First-principles data

Formula; Symmetry; Method; Remark; Energy of mixing ΔE_mix (reference states: MgTe and MgS, both in space group F-43m) [meV/atom]
ordered MgTe0.5S0.5; Cm; DFT-HSE06; doubtful: it includes the strain energy of another functional's geometry; 35.49
ordered MgTe0.75S0.25; P-43m; AM05; -; 31.70